First-principles data

amorphous In-Zn mixed oxide with a molar In-to-Zn ratio of 1:3, O atom (bonded to 2 In and 2 Zn; 3.22 Å from the defect) at interstitial H (charge +1; as a hydroxyl; nearest metals Zn at 2.4 Å, Zn at 2.5 Å, Zn at 2.5 Å, Zn at 2.5 Å and In at 2.6 Å) by HSE06 on r²SCAN geometries (remark: such values missed their lab check; a learned potential made the glass) => ¹⁷O quadrupolar coupling constant C_Q -1.15 MHz
amorphous InGaZnO4 of low density (5.24 g/cm³), O atom (bonded to 2 Ga and 1 Zn; 3.63 Å from the defect) at an O vacancy (charge +2; the missing O was bonded to 1 In and 2 Zn; nearest metals Zn at 2.2 Å, In at 2.4 Å, Zn at 3.0 Å, Ga at 3.1 Å and Ga at 3.2 Å) by HSE06 on r²SCAN geometries (remark: such values missed their lab check; a learned potential made the glass) => ¹⁷O quadrupolar coupling constant C_Q 5.68 MHz
a-In–Ga–Zn–O with cation ratio In:Ga:Zn = 1:3:6, O atom (bonded to 1 In, 1 Ga and 1 Zn; 3.62 Å from the defect) at interstitial H (charge -1; as H on metal; nearest metals Ga at 1.6 Å, Ga at 2.3 Å, Zn at 2.6 Å, Zn at 3.1 Å and Zn at 3.3 Å) by DFT-r2SCAN (remark: such values missed their lab check; a learned potential made the glass; usually not the lowest form at this charge) => ¹⁷O quadrupolar coupling constant C_Q 5.18 MHz, EFG asymmetry parameter η 0.52
amorphous In-Ga-Zn oxide (In:Ga:Zn = 3:1:2), O atom (bonded to 1 In, 1 Ga and 2 Zn; 2.91 Å from the defect) at an O vacancy holding two H (charge +2; as one H on metal and a hydroxyl; the missing O was bonded to 2 In and 1 Ga; nearest metals Ga at 1.8 Å, In at 2.2 Å, In at 2.4 Å, Ga at 3.4 Å and Zn at 3.5 Å) by LAK on r²SCAN geometries (remark: such values missed their lab check; a learned potential made the glass) => ¹⁷O quadrupolar coupling constant C_Q -2.82 MHz
a-In–Ga–Zn–O with cation ratio In:Ga:Zn = 4:1:1, O atom (bonded to 2 In and 1 Ga; 3.20 Å from the defect) at interstitial H (charge -1; as a hydroxyl; nearest metals Ga at 2.5 Å, In at 2.6 Å, In at 2.7 Å, Ga at 2.8 Å and In at 3.1 Å) by LAK on r²SCAN geometries (remark: such values missed their lab check; a learned potential made the glass; metals trap two of the electrons, and in HSE06 such forms are almost never as stable as charge +1; includes a lasting rearrangement of the glass) => ¹⁷O quadrupolar coupling constant C_Q 4.10 MHz
amorphous In-Zn oxide (In:Zn = 1:5), O atom (bonded to 4 Zn; 3.34 Å from the defect) at interstitial H (charge -1; as H on metal; nearest metals Zn at 1.6 Å, Zn at 1.7 Å, Zn at 2.7 Å, Zn at 2.8 Å and In at 2.8 Å) by LAK on r²SCAN geometries (remark: such values missed their lab check; a learned potential made the glass; usually not the lowest form at this charge) => ¹⁷O quadrupolar coupling constant C_Q 2.94 MHz
a-In–Ga–Zn–O with cation ratio In:Ga:Zn = 2:1:1, O atom (bonded to 2 In and 1 Zn; to 3 In and 1 Zn without the defect; 2.18 Å from the defect) at interstitial H (charge +1; as a hydroxyl; nearest metals Zn at 2.5 Å, In at 2.7 Å, In at 2.8 Å, In at 3.2 Å and In at 3.2 Å) by DFT-r2SCAN (remark: such values missed their lab check; a learned potential made the glass) => ¹⁷O quadrupolar coupling constant C_Q 2.67 MHz, EFG asymmetry parameter η 0.77
amorphous In-Ga-Zn oxide (In:Ga:Zn = 1:3:2), O atom (bonded to 1 In and 2 Ga at 1.86 to 2.22 Å), defect-free, quenched sample 4 by r²SCAN with semicore states (remark: such values missed their lab check; a learned potential made the glass) => ¹⁷O quadrupolar coupling constant C_Q 5.69 MHz